Simulation summary

According to RPBE//r²SCAN+rVV10, the reaction Ge(hfac)2* + Hhfac(g) → Ge(hfac)3* + H* (on O) at a top Ge atom (originally bonded to 5 O) on (110)-oriented rutile GeO₂ with a bare surface (1.43 nm² surface cell) (remark: not checked against measurements; a state may be metastable; crowded by its periodic images; sensitive to the slab's thickness) has a ΔE_uptake of the ligand of 0.33 eV.
At the r²SCAN molecular dynamics level, a knocked-on fluorine atom in AlF₃ (α-AlF₃, 2 Al neighbours, 176-atom supercell at 0 K, PKA ≈3° off a bond axis pointing away from that neighbour, 29° from the closest bond direction, 57° from c, impact parameter 0.8 Å with the F atom 5.0 Å ahead) shows a maximum kinetic energy of any atom other than the PKA at a recoil energy of 11.9 eV of 3.3 eV, a maximum kinetic energy of any atom other than the PKA at a recoil energy of 14.3 eV of 4.0 eV, a maximum kinetic energy of any atom other than the PKA at a recoil energy of 17.2 eV of 4.7 eV, a maximum kinetic energy of any atom other than the PKA at a recoil energy of 20.6 eV of 5.6 eV, a maximum kinetic energy of any atom other than the PKA at a recoil energy of 24.8 eV of 6.5 eV and a maximum kinetic energy of any atom other than the PKA at a recoil energy of 29.7 eV of 7.7 eV.
According to HSE06, the complex formed by a N interstitial and a substitutional Sn impurity at the Hf site in monoclinic HfO₂ [P2₁/c, no. 14] (charge +2, spin 1/2, about C1 symmetry, nucleus: O with 4 Hf at 2.08 to 2.25 Å, 2.41 Å from the atom with the most spin) has a PAW-sphere p spin population of the atom of 0.015 electrons.
At the r²SCAN level, an O atom (bonded to 1 Ga and 3 Zn; 3.69 Å from the defect) at an O vacancy (charge +2; the missing O was bonded to 4 Zn; nearest metals Zn at 2.4 Å, Zn at 2.5 Å, Zn at 2.7 Å, Zn at 2.8 Å and Zn at 3.2 Å) in amorphous Ga-Zn oxide (Ga:Zn = 1:2) (remark: such values missed their lab check; a learned potential made the glass) shows a ¹⁷O quadrupole coupling C_Q (eQV_zz/h) of 2.59 MHz and an electric field gradient asymmetry parameter of 0.62.
At the HSE06 on r²SCAN geometries level, an O atom (bonded to 3 In; to 3 In and 1 Zn without the defect; 2.58 Å from the defect) at an O vacancy holding one H (charge +1; as H on metal; the missing O was bonded to 3 In; nearest metals In at 2.1 Å, In at 2.2 Å, In at 2.9 Å, In at 3.7 Å and In at 3.7 Å) in amorphous oxide with a metal composition of In:Ga:Zn = 4:1:1 (remark: such values missed their lab check; a learned potential made the glass) shows a ¹⁷O quadrupole coupling C_Q (eQV_zz/h) of 5.20 MHz.
At the DD-r²SCAN level, the complex formed by an As vacancy and a substitutional Te impurity at the As site in AlAs (energetically preferred configuration in each charge state) (remark: not checked against measurements) shows a minimum principal component of the elastic dipole tensor for q = 0 (positive = expansive) of -11.5 eV, an intermediate eigenvalue of the elastic dipole tensor in charge state 0 (positive for lattice expansion) of -9.2 eV and a maximum eigenvalue of the elastic dipole tensor P_ij for q = 0 (positive = expansive) of 3.3 eV.
At the r²SCAN level, an In atom (bonded to 5 O; 3.76 Å from the defect) at an O vacancy with one H 2.1 Å away (charge -1; as H on metal; the missing O was bonded to 2 Ga and 1 Zn; the metals nearest to the vacant site are Ga at 1.6 Å, Zn at 1.9 Å, Ga at 1.9 Å, Ga at 2.7 Å and Zn at 3.4 Å) in amorphous oxide with a metal composition of In:Ga:Zn = 2:1:1 (remark: such values missed their lab check, which had only other elements; a learned potential made the glass; it may ionize in a larger cell; metals trap two of the electrons, and in HSE06 such forms are almost never as stable as charge +1) shows an indium-115 quadrupolar coupling C_Q of 352 MHz and an electric field gradient asymmetry parameter of 0.46.
At the r²SCAN+rVV10 on rev-vdW-DF2 geometries level, an ordered monolayer of the thiol C10H5F17S (R-SH → RS* + ½ H2, R = 1H,1H,2H,2H-perfluorodecyl) on bare WC(0001), ending in W (3.42 molecules per nm², 1 per cell) (remark: not checked against measurements) shows a per-molecule reaction energy ΔE_r (from the uncoated surface and gaseous reactant, ΔE_r < 0 favorable) of -3.49 eV and a work function of the surface without the monolayer of 5.14 eV.
According to HSE06, the complex formed by a substitutional Sc impurity at the Hf site and a substitutional La impurity at the Hf site in ordered Hf₀.₅Zr₀.₅O₂ [Pc, no. 7] (polar orthorhombic phase, Hf and Zr in alternate (001) planes, charge -1, spin 1/2, about C1 symmetry, nucleus: Zr with 7 O at 2.03 to 2.30 Å, 3.96 Å from the atom with the most spin) (remark: this charge is never the stable one) has a quadrupole interaction constant eQV_zz/h for zirconium-91 of 23.8 MHz, an asymmetry parameter η of 0.33, a ∫(ρ↑ − ρ↓) dV over the atom's Voronoi cell of 0.009 electrons, a l = 0 projected spin population in the atom's PAW sphere of 0.003 electrons, a PAW-sphere p spin population of the atom of 0.003 electrons and an integrated d spin density inside the atomic PAW sphere of 0.003 electrons.
According to LDA on r²SCAN+rVV10 geometries, a substrate-free HfO₂ film with a thickness of 6 cation layers, cut parallel to the (010) plane of the polar Pca21 crystal (polar axis c, bare 2×1 supercell (53 Å²), 2 Gd_Hf and 1 V_O in the middle layers) (remark: not checked against measurements; includes the doped film's leaving its phase) has a solution energy relative to bixbyite Gd₂O₃ and monoclinic HfO₂ of -0.528 eV per Gd.
At the DD-PBE0 on HSE06 geometries level, Be on B's site next to a vacancy of N in h-BN [P63/mmc] (at the measured lattice, charge +1, spin 1/2, about Cs symmetry, nucleus: B with 2 N at 1.38 Å, with the most spin, mean of 2 alike) (remark: this charge is never the stable one) shows an isotropic hyperfine parameter a for ¹¹B of 91.1 MHz, a ¹¹B anisotropic hyperfine constant b (A∥ = a + 2b) of 17.9 MHz, a nuclear quadrupole coupling constant of ¹¹B of -4.62 MHz and a ∫(ρ↑ − ρ↓) dV over the atom's Voronoi cell of 0.363 electrons.
At the PBEsol on HSE06 geometries level, the complex formed by an O vacancy and a substitutional Ga impurity at the Zr site in monoclinic ZrO₂ (charge 0, spin 1/2, on the O site with 3 Zr at a mean 2.09 Å, about C1 symmetry, nucleus: O with 1 Ga at 2.01 Å and 2 Zr at 2.04 to 2.07 Å, 3.67 Å from the atom with the most spin) (remark: this charge is never the stable one) shows a ¹⁷O hyperfine coupling (A_xx + A_yy + A_zz)/3 of -21.5 MHz, an anisotropic ¹⁷O hyperfine coupling constant b (A∥ = a + 2b) of -3.65 MHz, a ¹⁷O nuclear quadrupole coupling e²Qq/h of -1.39 MHz and a ∫(ρ↑ − ρ↓) dV over the atom's Voronoi cell of 0.043 electrons.
At the LAK on r²SCAN geometries level, an O atom (bonded to 1 In and 2 Ga at 1.84 to 2.13 Å) in amorphous oxide with a metal composition of In:Ga:Zn = 3:1:1 (sample 6, generated by quenching, no defect introduced) (remark: such values missed their lab check; a learned potential made the glass) shows a ¹⁷O quadrupole coupling C_Q (eQV_zz/h) of 5.17 MHz.
According to transition-state theory on rev-vdW-DF2//r²SCAN+rVV10, the ligand transfer F* + SOCl2 → Cl* + SOFCl, which hands Cl to a top La atom (originally bonded to 9 F) on LaF3(0001) (1.33 nm² cell) (remark: r2SCAN+rVV10 missed its lab check on barriers; a lower path may exist) has a log10 of the rate per vacant site in s⁻¹ for barrier crossing from the gas phase, 1 Torr and 150 °C of -10.9, a log10 of the rate per vacant site in s⁻¹ for barrier crossing from the gas phase, 1 Torr and 250 °C of -8.6, a log10 of the rate per vacant site in s⁻¹ for barrier crossing from the gas phase, 1 Torr and 350 °C of -7.0, a base-10 logarithm of the forward rate constant in s⁻¹ at 150 °C, with the adsorbed state as the initial state of -5.4, a base-10 logarithm of the forward rate constant in s⁻¹ at 250 °C, with the adsorbed state as the initial state of -1.9 and a base-10 logarithm of the forward rate constant in s⁻¹ at 350 °C, with the adsorbed state as the initial state of 0.5.
According to r²SCAN, the complex formed by a C interstitial and a substitutional P impurity at the C site in 4H-SiC (at the k site of the C sublattice, magnetization 1 μB (charge state +2) and 0 μB (charge state +1), metastable geometry in charge state +1) (remark: the pair isn't bound at some charges; such values missed their lab check) has a ΔE_rel at q = +2, initial geometry q = +1 of 0.59 eV, a Huang–Rhys factor S for relaxation in charge state +2 from the geometry of charge state +1 of 13, an effective vibrational energy ħΩ of the charge +2 state along the +2/+1 configuration coordinate of 39 meV, a ΔE_rel at q = +1, initial geometry q = +2 of 0.45 eV, a Huang–Rhys factor S for relaxation in charge state +1 from the geometry of charge state +2 of 9.0 and an effective vibrational energy ħΩ of the charge +1 state along the +2/+1 configuration coordinate of 44 meV.
According to rev-vdW-DF2//r²SCAN+rVV10, Si₂H₆* on rutile TiO₂(110) fluorinated with 5.2 on-top and 5.2 bridging F per nm² (0.87 intact molecules per nm²) (remark: not checked against measurements; depends on the slab's thickness; the surface is metastable, as it has a lower form; at best metastable, as a reacted form is lower in r2SCAN+rVV10) has an E_slab+ads − E_slab − E_ads,free of -0.23 eV.